Computed values

Task: estimate the rMS-RPBEl result for La2MnReIn10 (I4/mmm).
Answer: electronic DOS in a window of about ±0.4 eV centered on the Fermi energy 0.549 states/eV per atom, spin polarization P close to the Fermi level -25.97 % and max. atomic spin moment ms 3.388 Bohr magnetons

Task: estimate the r2SCAN meta-GGA result for LaZnIn (P31m).
Answer: electronic DOS in a window of about ±0.4 eV centered on the Fermi energy 0.622 states/eV per atom

Q: What does r2SCAN+SOC give for Ra2LuMoO6 (Fm-3m)?
A: The electronic DOS in a window of about ±0.4 eV centered on the Fermi energy is 0.416 states/eV per atom.

Q: What does HSE06+D3(BJ) give for Sn2S3Te (P1)?
A: The electronic DOS in a window of about ±0.4 eV centered on the Fermi energy is 0.106 states/eV per atom.

Task: estimate the r2SCAN meta-GGA result for a neutral Pd interstitial in La2ZrPd9 (P4/mmm) (24 atoms/cell).
Answer: electronic DOS in a window of about ±0.4 eV centered on the Fermi energy 0.223 states/eV per atom

Q: What does r2SCAN meta-GGA give for a neutral vacant Mo site (site 3 of 3) in V2W5Mo5 (C2/m) (36 atoms/cell)?
A: The electronic DOS in a window of about ±0.4 eV centered on the Fermi energy is 0.547 states/eV per atom.

Task: estimate the DFT-LDA result for Y2Zr2N3 (P-1).
Answer: electronic DOS in a window of about ±0.4 eV centered on the Fermi energy 0.393 states/eV per atom

Task: estimate the r2SCAN+SOC result for S substituting for N (next to 2 Cr) in U2CrN3 (Immm) (16.7% S) (remark: doubtful).
Answer: electronic DOS in a window of about ±0.4 eV centered on the Fermi energy 0.831 states/eV per atom, net spin magnetic moment per cell 4.123 Bohr magnetons, max. atomic spin moment ms 1.826 Bohr magnetons and highest atom-resolved orbital moment mL in absolute value 1.068 Bohr magnetons